{"compound": "Mg3BO3F3", "space_group": "P63/m", "system": "V_O", "method": "DD-RSH-CAM", "remark": "further charges may be stable", "transition level above valence band (+2/+1) [eV]": 5.63, "transition level below conduction band (+2/+1) [eV]": 5.10, "transition level above valence band (+1/0) [eV]": 6.12, "transition level below conduction band (+1/0) [eV]": 4.60, "transition level above valence band (0/-1) [eV]": 9.17, "transition level below conduction band (0/-1) [eV]": 1.56}
{"compound": "3C-SiC", "system": "V_Si–C_Si", "method": "hybrid DFT (HSE06)", "remark": "C_Si–v_Si can rearrange into a lower defect", "transition level above valence band (0/-1) [eV]": 1.51, "transition level below conduction band (0/-1) [eV]": 0.72}
{"compound": "wurtzite GaP", "space_group": "P63mc", "system": "V_P", "method": "DD-RSH-CAM", "remark": "further charges may be stable", "transition level above valence band (+1/-1) [eV]": 1.16, "transition level below conduction band (+1/-1) [eV]": 1.13, "transition level above valence band (-1/-3) [eV]": 1.88, "transition level below conduction band (-1/-3) [eV]": 0.42}
{"compound": "α-quartz SiO2", "space_group": "P3221", "system": "Mg_Si–B_Si", "method": "PBE0", "remark": "the host may rearrange around B_Si–Mg_Si(+2)", "transition level above valence band (+2/0) [eV]": 0.49}
{"compound": "Y3BiO3", "space_group": "C2/m", "system": "Bi on O's site, site 4i at 0.06 0 0.19", "method": "r²SCAN with HSE06 band edges", "remark": "further charges may be stable", "transition level above valence band (0/-1) [eV]": 0.01, "transition level below conduction band (0/-1) [eV]": 0.70}
{"compound": "potassium silver arsenide K3Ag3As2", "space_group": "R-3m", "system": "Ag_i", "method": "r²SCAN+rVV10 with HSE06 band edges", "transition level above valence band (+1/0) [eV]": 1.58, "transition level below conduction band (+1/0) [eV]": 0.06}
{"compound": "monoclinic HfO2", "system": "F_i–S_O", "method": "DFT (r2SCAN)", "remark": "S_O–F_i(+5) can rearrange into a lower defect; the host may rearrange around S_O–F_i(+5); S_O–F_i(+5) may not be converged; S_O–F_i(+3) can rearrange into a lower defect; S_O–F_i can rearrange into a lower defect; the host may rearrange around S_O–F_i(+3)", "transition level above valence band (+5/+3) [eV]": 0.53}
{"compound": "Bi2TeO6", "space_group": "Cmce", "system": "V_Bi", "method": "hybrid DFT (HSE06)", "remark": "By its imaginary polar vibration the perfect crystal would distort at 0 K, and these numbers are for the undistorted form", "transition level above valence band (+2/+1) [eV]": 1.11, "transition level below conduction band (+2/+1) [eV]": 1.80, "transition level above valence band (+1/-3) [eV]": 1.31, "transition level below conduction band (+1/-3) [eV]": 1.61}